Formula	Case	Method	Remark	Thermodynamic threshold energy at 0 K [eV]
gas-phase dissociative attachment (e + CH$_{3}$OO → CH$_{3}$ + O$_{2}$⁻)	parent molecule: methylperoxyl radical	PBE0-D3(BJ)//ωB97X-D3(BJ)	not checked against measurements	0.99
dissociative electron attachment to gas-phase SnCl$_{2}$(THF) yielding Cl⁻ and SnCl(THF)	thf: tetrahydrofuran	PBE0-D3(BJ)//ωB97X-D3(BJ)	not checked against measurements	0.58